DFT results

HSE predicts that V_O + H near the interface of m-HfO2(001) on amorphous SiO2 (interface 2, 0.5 Å deep in the monoclinic HfO2) (remark: one site in one model; not checked against measurements) has a binding energy (positive if bound) relative to interstitial H 3.2 Å into the amorphous SiO2 (Fermi level at the CBM of monoclinic HfO2) of 1.16 eV.